{"compound": "C on Si's site near the interface of SiO2 on the polar faces of 4H-SiC", "system": "1.4 Å into the 4H-SiC from interface 2, the C face, (000-1), of 4H-SiC against SiO2, at a site bonded to 4 C", "method": "HISS", "remark": "one site in one model; shallow levels aren't counted; includes a wider rearrangement of the stack", "stable charge state at the VBM of 4H-SiC [e]": 2, "stable charge q for a Fermi energy at the 4H-SiC conduction-band edge [e]": 0.00}
{"compound": "a C dangling bond (backed by three Si) near the interface of Al2O3 on 4H-SiC(0001)", "system": "1.0 Å into the 4H-SiC from interface 2, the C face, (000-1), of 4H-SiC against Al2O3", "method": "TASK", "remark": "one site in one model; shallow levels aren't counted", "stable charge state at the VBM of 4H-SiC [e]": 0.00, "stable charge q for a Fermi energy at the 4H-SiC conduction-band edge [e]": -1}